Computed values

With PET-OMat-S (machine-learned potential), we obtain for orthorhombic CuSbTe in Pnma a formation energy per atom of -0.05 eV atom⁻¹.